Calculated properties

rev-vdW-DF2 run on reaction Ti(CH3)Cl3* → TiCl3* + CH3* on Si-terminated C54-TiSi2(111) precovered with 17.6 Ti per nm², in-plane cell area 1.36 nm² finished: d(Ti–C) at the transition state for the bond being cleaved = 3.40 Å, abs(ν_imag) at the TS, rigid slab = 156 cm-1, Bader charge on the adsorbate in the transition state (net) = -2.29 e, change in forward activation energy on including zero-point energy = -0.04 eV
rev-vdW-DF2 run on reaction TiCpCl* → TiCl* + (Cp)* on Si/Ti-terminated Ti5Si3(0001) (remark: the saddle has no imaginary mode on a rigid slab; the program warned about an electronic state) finished: d(Ti–C) at the transition state for the bond being cleaved = 2.70 Å, Bader charge on the adsorbate in the transition state (net) = -0.76 e, change in forward activation energy on including zero-point energy = -0.01 eV